Computed values

At the SOGGA level, ZrPdAg [No. 194] (remark: doubtful: it includes the strain energy of another functional's geometry) shows a formation enthalpy of -0.41 eV/atom. At the GGA-PBEsol level, Pb4SnSSe4 [No. 12] shows a formation enthalpy of -0.52 eV/atom. According to HSE, Co2Pt [No. 139] (remark: doubtful: it includes the strain energy of another functional's geometry) has a formation enthalpy of -0.20 eV/atom. According to PET-OMat-S (machine-learned potential), Ga4Al2PBi4Sb [P1] has a formation enthalpy of -0.01 eV/atom. At the HSE level, Cu2B2S2TeSe [No. 5] shows a formation enthalpy of -0.24 eV/atom. At the GGA-PBEsol level, Cu4TiGeSe6 [Cm] (remark: doubtful: it relaxed to a cell whose proportions differ from the given one's by over 8%) shows a formation enthalpy of -0.37 eV/atom. According to DFT-LDA, In3Ga3Se4Te2 [Cm] (remark: doubtful: it includes the strain energy of another functional's geometry) has a formation enthalpy of -0.42 eV/atom. According to PET-OMat-S (machine-learned potential), Zr6Co6Li2Ni [Immm] has a formation enthalpy of -0.23 eV/atom.